Calculated properties

Compound; System; Method; Remark; EB(Zr 3d5/2) (adsorbate-free surface E_vac = 0, calibrated to one experimental line) [eV]
clean m-ZrO2(-111); "surface Zr atom (bonded to 6 O, and to F of the adsorbate; 1.3 Å below the adsorbate-free surface's top heavy atom) beside reacted SiMe3F (split into C3H9Si (on O) and F (on Zr)), adsorbed at a surface density of 0.75 × 10¹⁴ per cm²"; r2SCAN ΔSCF on r2SCAN+rVV10 geometries; "its lab check passed, but had no case like this; its calibration, in a metal, may not carry over; other products may be lower; less sure for a transition metal in a compound"; 186.85